First-principles data

Crystal  Symmetry  Case  Theory  Remark  Result
gas-phase reaction Ru(Me-amd)2(CO)2 → Ru(Me-amd)(CO)2 + Me-amd  -  Me-amd: N,N'-dimethylacetamidinato  a collision-limit estimate on PBE0-D3(BJ)  not checked against measurements  upper bound on log10(k∞/s⁻¹) at 200 °C -10.1; upper bound on log10(k∞/s⁻¹) at 300 °C -4.5; upper bound on log10(k∞/s⁻¹) at 400 °C -0.6
Si(OH)2F–OSiH3 + H2O (aqueous Si–O cleavage assisted by H3PO4, SiO2 cluster model)  -  3 additional explicit water molecules, 1 M etchant, associative mechanism  DLPNO-CCSD(T)/CBS//B3LYP-D4 plus ωB97M-V/SMD solvation  this method missed its lab check  ΔG(TS4) vs. separated reactants (Si–O cleavage, 25 °C) 60.9 kJ/mol; G_rel of the product complex (25 °C, reference: infinitely separated reactants) 34.3 kJ/mol
3C-GaP  -  H_i defect, ground-state configuration in each charge state  HSE06  it may have changed its form; not checked against measurements  ΔE_f at -2% biaxial strain in the (001) plane, lowest-energy defect orientation, q = +1, E_F = E_VBM 208 meV
the aqueous cleavage of the Si-O bond of Si(OH)2F-OSi(OH)3 (a cluster model of SiO2) by HF with HCl  -  3 further explicit waters, etchant at 1 mol/L, its parts already together, associative path  LC-ωPBE-D3(BJ)/SMD//B3LYP-D4  this method missed its lab check  Gibbs free energy of the reactant complex relative to the separated reactants at 25 °C 16.7 kJ/mol; ΔG_TS1 referenced to the separate reactants (Si–F bond making and H transfer, T = 25 °C) 41.3 kJ/mol; Gibbs energy change from the separated reactants to the first intermediate (adduct) at 25 °C 29.8 kJ/mol; G(INT2, adduct) − G(separated reactants) at 25 °C 25.7 kJ/mol; TS3 free energy vs. free reactants (Si-O bond rupture, 25 °C) 37.6 kJ/mol; G_rel of the product complex (25 °C, reference: infinitely separated reactants) 13.0 kJ/mol
a-InGaZnO (In:Ga:Zn = 1:3:2)  -  Ga atom (neighbours O at 1.80, 1.84, 1.86 and 1.87 Å; nearest metal Zn at 2.92 Å; 2.35 Å from the defect) at interstitial H (charge +1; as a hydroxyl; nearest metals Ga at 2.3 Å, Zn at 2.7 Å, In at 2.7 Å, Ga at 2.9 Å and In at 2.9 Å)  r2SCAN  such values missed their lab check; a learned potential made the glass  ⁷¹Ga quadrupole coupling C_Q (eQV_zz/h) -17.0 MHz; EFG asymmetry parameter η 0.32
otherwise hydrogen-covered (000-1) face of 4H-SiC with bilayer steps  -  reaction SiHCl3(g) → SiHCl2* + Cl* (dissociative adsorption; SiHCl2 goes to the C atom and Cl to the Si atom) at an atom of a step's edge and a top atom bonded to it (bare Si and bare C), 2.62 nm² supercell  transition-state theory on rev-vdW-DF2//r2SCAN+rVV10  r2SCAN+rVV10 missed its lab check on barriers  log10 of the reaction rate per free site in s⁻¹ from the gas at 1 Torr and 1100 °C 2.6; log10 of the reaction rate per free site in s⁻¹ from the gas at 1 Torr and 1350 °C 2.5; log10 of the reaction rate per free site in s⁻¹ from the gas at 1 Torr and 1600 °C 2.4
Pt13In9  C2/m  r2SCAN structure, axes b < c < a  r2SCAN + spin-orbit coupling  -  mean Fermi velocity v_F 4.75 ×10⁵ m/s
gaseous Lu(OH)⁺  -  doublet, cation of: hydroxolutetium  ωB97X-D3(BJ)  -  stockholder (Hirshfeld) charge on Lu 1.17 e; Hirshfeld (stockholder) charge of coordinated OH -0.17 e; Hirshfeld atomic spin population of lutetium 0.98; OH ligand Hirshfeld spin population 0.02
amorphous Ga-Zn oxide (Ga:Zn = 5:1)  -  O atom (bonded to 4 Ga at 1.89 to 2.10 Å), defect-free, quenched sample 2  LAK on r2SCAN geometries  such values missed their lab check; a learned potential made the glass  ¹⁷O C_Q 2.84 MHz
ionization of [PtCl2(OH)2(H2O)2] in water to its conjugate base [PtCl2(OH)3(H2O)]⁻ and H⁺  -  -  r2SCAN-D4/SMD//B3LYP-D4 with no outer waters and a literature proton hydration energy  the same calculation in ωB97M-V/SMD missed its lab check; the method's mean absolute error on like measurements is 4.0 log units  pK_a at 25 °C 2.6
(111)-oriented bixbyite In2O3 with 1.7 oxygen atoms per nm² of its clean surface exchanged for chlorine at 2 Cl per O  -  reaction O(surface) + 2 HCl(g) → 2 Cl(surface) + H2O(g), 1.78 nm² supercell  RPBE//r2SCAN+rVV10  not checked against measurements  average reaction energy from zero to this coverage -2.11 eV; average reaction energy from 0.6 per nm² to this coverage -2.05 eV
bond scission of adsorbed WOI that gives WI* and O* on tungsten (110)  -  -  optB88-vdW//rev-vdW-DF2  this method puts whole depositions too far uphill; a pose with a barely broken bond is lower  reaction energy with each species adsorbed separately 0.25 eV